PET-OMAD-S (machine-learned potential) predicts that Y3In5N8 (Cmm2) (+2.4% isotropic strain within the (001) plane) has a volume of 14 Å³/atom.
DFT (LDA) predicts that PdNiGe2 (P2_1/m) (-1.5% axial strain in the [010] direction) has a volume of 14 Å³/atom.
DFT (LDA) gives Na2O (Pn-3m) a wavenumber of the lowest-lying optical phonon at the Brillouin zone centre (negative if imaginary) of -53.82 cm^-1.
DFT-HSE06 predicts that Hf2N2S (P-3m1) has a calculated minimum direct energy gap of 2.977 eV.
PET-MAD-S 1.6 (machine-learned potential) gives GeSi5 (P3m1) an enthalpy of formation of 0.0 eV atom⁻¹.
rVV10 gives SnGeS2 (Pmc2_1) a volume of 24 Å³/atom.
DFT-PBEsol gives HfVO4 (P4/mmm) (at 9 GPa) an a-axis length of 3.417 angstrom, a unit-cell parameter c of 4.805 angstrom, a ρ of 8.686 g/cm^3, an average nearest-neighbor distance of 2.067 angstrom, a min. O–1NN distance of 2.056 angstrom and a longest O bond length in the first coordination shell of 2.516 angstrom.
PET-OMat-S (machine-learned potential) gives Ge2Bi2Te5 (Cm) (-2.4% isotropic strain within the (001) plane) a volume of 33 Å³/atom.